DFT results

Crystal	System	Functional	Remark	Transition-state B–Cl distance (reacting atoms) [Å]	Transition-state Hf–O distance (reacting atoms) [Å]	Transition-state B–O distance (reacting atoms) [Å]	Transition-state Hf–Cl distance (reacting atoms) [Å]
amorphous HfO2 with 6.7 OH per nm²	reaction O-[C6H12BO2]* + HfCl4 → O-HfCl3* + [C6H12BO2]Cl at a full inhibitor layer of pinacolborane (bound by HBpin + H* → BC6H12O2* + H2; 3.3 per nm²), 1.19 nm² cell	r2SCAN+rVV10	a surface atom is drawn up, over an unknown barrier; an unconfirmed saddle; includes a rearrangement of the surface; one patch of a glass that a learned potential made; other bonds change too	1.83	2.04	2.52	4.06